crystal, space group, system, theory, remark, maximum zone-centre phonon frequency ω_max of the modelled cell [cm⁻¹]
Bi2ScAlO6, R3, 1 + 1 superlattice, DFT-PBEsol, -, 692.8
Y4SbBi3, Pm-3m, -, DFT-PBE, -, 149.8
TiMoSe2S2, P-6m2, 2 + 2 superlattice, GFN1-xTB (tight binding), doubtful: it relaxed to a cell whose proportions differ from the given one's by over 8%, 379.8
Li2SrTaNbO7, I4mm, 1 + 1 superlattice, SevenNet-l3i5 (machine-learned potential), -, 767.2
FeMoCo3Pt3, P-4m2, 1 + 1 superlattice, SevenNet-l3i5 (machine-learned potential), -, 256.2
half-Heusler ZrNiGe, F-43m, -, DFT-PBEsol, -, 253.9
Al2Ga2PAs2Sb, Amm2, 1 + 1 superlattice, GFN1-xTB (tight binding), -, 365.4
CoNiSSe, P3m1, 1 + 1 superlattice, MACE-MPA-0 (machine-learned potential), -, 220.5
MoWS3Se, P3m1, 1 + 1 superlattice, PBE+D3(BJ), -, 442.5
Cu2ScAlO4, P-3m1, 1 + 1 superlattice, rigid-ion Morse (force field), -, 918.3
AuSn2Sb2, Aea2, 1 + 1 superlattice, PET-OMAD-S (machine-learned potential), -, 129.8
Pb4TeSSe2, P4mm, 1 + 1 superlattice, SevenNet-l3i5 (machine-learned potential), -, 202.3
AlGaPAs, R3m, 1 + 1 superlattice, DFT-PBEsol, -, 421.5
ZrTi2VSi2Ge2, Pmm2, 1 + 1 superlattice, PET-OMAD-S (machine-learned potential), -, 394.7